Simulation summary

crystal	system	functional	remark	intensity-weighted ⟨ν̃_harm⟩ [1/cm]	vibrational wavenumber in the harmonic approximation with hydrogen exchanged for deuterium [1/cm]
hydroxylated (101) face of α-cristobalite SiO₂ with 4.9 OH nm⁻² present as single silanols	band of the O-H stretch of weakly hydrogen-bonded OH bonded to Si (the higher in wavenumber of 2 such; 3 modes per cell) at the reacting site before the step O-H* + MoCl5 → O-MoCl4* + HCl, slab model with a cell area of 1.6 nm²	r2SCAN+rVV10	such values missed their lab check in r2SCAN+rVV10	3772	2747